{"compound": "MnFe7", "space_group": "P2/m", "system": "+3% biaxial strain in the (001) plane", "method": "PBE", "largest Fe–ligand distance in the first coordination shell [Å]": 2.525, "ε_zz (z normal to the (001) plane) [%]": -2.212}
{"compound": "MoFe2B4", "space_group": "Immm", "system": "+2.25% biaxial strain in the (100) plane", "method": "PBE", "largest Fe–ligand distance in the first coordination shell [Å]": 2.194, "ε_zz (z normal to the (100) plane) [%]": -1.502}